Task: estimate the DD-RSH-CAM result for a substitutional Sr impurity at the Hf site (Sr$_{Hf}$) in m-hafnium(IV) oxide (remark: this charge state isn't settled).
Answer: closest strontium–oxygen distance, charge state +2 2.29 angstrom and displacement of Sr from the lattice site in charge state +2 0.74 angstrom